| Crystal | Symmetry | System | Theory | Remark | Result |
|---|---|---|---|---|---|
| rutile TiO₂ supercell (16 formula units) with 2 Al and 1 Mo substituting for Ti atoms | - | most stable ordering identified (Cm), optimized at zero stress | HSE06 on r2SCAN+rVV10 geometries | not checked against measurements | calculated band gap Eg 3.04 eV |
| theta-Al2O3 | C2/m | Hf migration by the interstitial mechanism, path: the lowest for long-range travel along one line, charge +2 | HSE06 | depends on the cell's size; a rival form or path lies close; not checked against measurements | minimum eigenvalue of ΔPij = Pij(saddle) − ⟨Pij(ground state)⟩, averaged over orientations, P being the elastic dipole tensor (positive for expansion) -24.3 eV; middle principal value of the elastic dipole difference between the transition state and the orientational average of the ground state, positive for expansion -14.4 eV; max. principal value of the migration dipole tensor, transition state minus orientational average of the ground state (> 0 for expansion) 7.2 eV |
| gas-phase abstraction from AlH(CH₃)₂ by atomic fluorine to form AlH(CH₂)(CH₃) and HF | - | - | CCSD(T)//ωB97X-D3(BJ) | the same calculation in ωB97M-V missed its lab check on activation energies; the saddle lies below the separated products | activation enthalpy at 298 K relative to the separated reactants on the doublet surface -189.2 kJ mol⁻¹ |
| monoclinic ZrO2 | P21/c | Ni on Zr's site, charge -2, spin 1, about C1 symmetry, nucleus: Ni with 5 O at 1.98 to 2.27 Å, part of the defect and with the most spin | HSE06 | transition-metal guests' couplings missed their lab check; much of the isotropic part may be the PAW potential's error; the orbital term is left out, and may be large | isotropic component of the nickel-61 hyperfine tensor 72.2 MHz |
| a-GaZnO (Ga:Zn = 2:1) | - | O atom (bonded to 2 Ga and 1 Zn; 3.33 Å from the defect) at interstitial H (charge -1; as H on metal; nearest metals Ga at 1.6 Å, Ga at 2.5 Å, Zn at 2.6 Å, Ga at 2.9 Å and Ga at 3.1 Å) | r2SCAN | not checked against measurements; a learned potential made the glass; usually not the lowest form at this charge; without the cell's charged background, about 0.2 eV higher per unit of positive charge; with the core hole its sign may differ | initial-state ΔBE(O 1s) vs. the O mean in the defect-free film 0.04 eV; initial-state chemical shift of the O 1s XPS binding energy from the same atom's defect-free value -0.07 eV |
| 2H-MoS2 (P63/mmc) with Tc on 4.17% of the Mo sites (7.7×10²⁰ cm⁻³) | - | bulk layered crystal, periodic array of neutral dopants, at the undoped r2SCAN+rVV10 lattice, site symmetry mm2 | r2SCAN+rVV10 | not checked against measurements; another form is close in energy, and other methods may prefer it | mean bond distance between the technetium atom and its first neighbours 2.386 Å; d_min(Tc–NN) 2.356 Å; largest distance from Tc to a nearest neighbor 2.401 Å; magnitude of the Tc off-centring from the lattice site 0.12 Å; M_tot per dopant 0.99 μ_B; average first-shell distance around the replaced atom in the undoped lattice 2.405 Å |
| N incorporated interstitially just under the mixed Si–Ti termination of TiSi(210) | - | axes b < c < a, the most weakly bound atom of an adsorbed layer of 10.3 N atoms/nm² (10 per cell), with the others left on the surface, most stable site 2.15 to 4.3 Å deep | rev-vdW-DF2 | the layer reconstructs the surface, and other reconstructions may be lower | height of N relative to the top atomic plane of the clean surface -4.36 Å; distance between N and the closest Si atom 1.94 Å; distance between N and the closest Ti atom 1.98 Å; distance d_N–N to the nearest neighbouring N of the overlayer 5.36 Å; Bader charge on N -1.75 e |
| gas-phase ion-pair formation e⁻ + PMe2Ph → PMe2⁺ + Ph⁻ + e⁻ | - | - | CCSD(T)//ωB97X-D3(BJ) | not checked against measurements | thermodynamic threshold (T = 0 K) 10.45 eV |
| buckled-dimer Si₀.₅Ge₀.₅(100)p(2×2) surface without adsorbates | - | surface Si atom (bonded to 2 Si and Ge, and to N of the adsorbate; 0.7 Å below the adsorbate-free surface's top heavy atom) beside intact adsorbed NH3, coverage 0.82 × 10¹⁴ cm⁻² | PBEsol ΔSCF on r2SCAN+rVV10 geometries | one random arrangement of the alloy | binding energy Eb of the silicon 2p3/2 level with respect to the vacuum level of the surface without adsorbates (calibrated to one measured line) 104.93 eV; Si 2p3/2 binding energy shift relative to the substrate peak 0.64 eV |
| Se solute occupying a host-atom site in the Σ5 (210)/[001] symmetric tilt GB of fcc Cu | - | GB coverage: 1 Se/(0.14 nm²), loading: tension along the GB normal, T: 0 K, lateral lattice: fixed, bicrystal: 30 sites, min. width: 3.6 Å, GB spacing: 12 Å | PBEsol | not checked against measurements | last normal stress before it first gives way 8.9 GPa |
| the reaction CH3CH2I* → C2H5* + I* on Mo(110) precovered with 2.7 CH2CHCH2 per nm² | - | 1.12 nm² cell | harmonic transition-state theory on rev-vdW-DF2 | this method missed its lab check on clean surfaces' barriers | log10 of the forward rate constant in s⁻¹ at 200 °C 10.4; log10 of the forward rate constant in s⁻¹ at 300 °C 10.8; log10 of the forward rate constant in s⁻¹ at 400 °C 11.1; log10 kb (s⁻¹ per site, unit coverages) at 300 °C -6.0 |
| Zr-site-substituted BaZrO₃ in the perovskite structure (6 Hf per 8 f.u.) | - | stress-free crystal modeled by one SQS with P4/mmm symmetry, pseudocubic lattice constants a ≤ b ≤ c | r2SCAN+rVV10 | this method missed its lab check | soft-mode wavenumber along a 114 1/cm; frequency of the soft mode polarized along b 114 1/cm; soft-mode frequency along the c axis 111 1/cm; fraction of the a-axis ionic permittivity due to the soft mode 0.33; ratio of the soft-mode dielectric strength to the ionic permittivity along b 0.33; Δε_soft/ε_ion along c 0.26 |
| MgO | - | Tc_Mg defect, charge +2, spin 3/2, about Oh symmetry, nucleus: Mg with 6 O at 2.05 to 2.15 Å, 3.04 Å from the atom with the most spin, mean of 12 alike | HSE06 | the isotropic part lacks core polarization | ²⁵Mg Fermi contact term a_iso -0.55 MHz; anisotropic ²⁵Mg hyperfine coupling constant b (A∥ = a + 2b) -0.17 MHz |
| heavily magnesium-doped SiGe (F-43m, 1.5×10²¹ dopant atoms/cm³ on 6.25% of the germanium sites) | - | non-SOC calculation, ordered alloy host at its undoped r2SCAN lattice constants, periodic neutral impurity array | LAK on r2SCAN geometries | the same calculation in HSE06 missed its lab check | calculated Eg(doped) − Eg(undoped), taken between host-like band edges -0.296 eV |
| amorphous In-Ga-Zn oxide (In:Ga:Zn = 1:3:6) | - | Zn atom (bonded to 3 O and 1 H; to 4 O without the defect; 1.76 Å from the defect) at an O vacancy holding two H (charge 0; as two H on metals; the missing O was bonded to 1 Ga and 3 Zn; nearest metals Ga at 1.6 Å, Zn at 2.1 Å, Zn at 2.2 Å, Zn at 2.7 Å and Zn at 3.4 Å) | HSE06 on r2SCAN geometries | such values missed their lab check; a learned potential made the glass | nuclear quadrupole coupling constant C_Q of ⁶⁷Zn -25.5 MHz |
| a-InZnO (In:Zn = 1:2) | - | O atom (bonded to 1 In and 3 Zn at 1.94 to 2.12 Å), no defects, quench #3 | HSE06 on r2SCAN geometries | such values missed their lab check; a learned potential made the glass | NQCC C_Q for ¹⁷O -1.75 MHz |